Calculated properties

r2SCAN+rVV10 run on vacuum-separated HfO2 (110) slab containing 6 cation planes and constructed from the tetragonal structure (space group P42/nmc), H2O adsorbed on both surfaces at 2 per 26 Å² each, indexed to lattice parameters 3.6, 3.6 and 5.2 Å (remark: not checked against measurements; it may have no barrier to the lower form; only metastable) finished: effective coordination number in cation layer 1 (counted from the surface, mean of both faces) = 7.7, effective coordination number in cation layer 2 (counted from the surface, mean of both faces) = 6.3, effective coordination number in cation layer 3 (counted from the surface, mean of both faces) = 6.9
r2SCAN+rVV10 run on Pbcn Hf0.5Zr0.5O2 (111) slab in vacuum (5 cation layers), indexing cell: 4.9 × 5.7 × 5.2 Å, cation order: alternating Hf/Zr planes, adsorbates: none (remark: not checked against measurements; it may have no barrier to the lower form; only metastable) finished: effective coordination number in cation layer 1 (counted from the face with the higher vacuum level) = 4.9, effective coordination number in cation layer 2 (counted from the face with the higher vacuum level) = 5.8, effective coordination number in cation layer 3 (counted from the face with the higher vacuum level) = 5.8, effective coordination number in cation layer 4 (counted from the face with the higher vacuum level) = 5.8, effective coordination number in cation layer 5 (counted from the face with the higher vacuum level) = 4.9
r2SCAN+rVV10 run on a free-standing (101) film of 10 cation layers cut from tetragonal (P42/nmc) ZrO2, indexed on a 3.6 × 3.6 × 5.2 Å cell, bare (remark: not checked against measurements) finished: effective coordination number in cation layer 1 (counted from the surface, mean of both faces) = 6.0, effective coordination number in cation layer 2 (counted from the surface, mean of both faces) = 6.9, effective coordination number in cation layer 3 (counted from the surface, mean of both faces) = 6.8, effective coordination number in cation layer 4 (counted from the surface, mean of both faces) = 6.7, effective coordination number in cation layer 5 (counted from the surface, mean of both faces) = 6.7